According to LAK on r²SCAN geometries, a Zn atom (bonded to 5 O; 2.66 Å from the defect) at interstitial H (charge +1; as a hydroxyl; nearest metals Zn at 2.3 Å, Ga at 2.4 Å, Zn at 2.4 Å, In at 2.6 Å and Zn at 2.7 Å) in amorphous InGaZnO4 quenched at 3 K/ps (remark: such values missed their lab check; a learned potential made the glass) has a quadrupole coupling C_Q of ⁶⁷Zn of -15.7 MHz.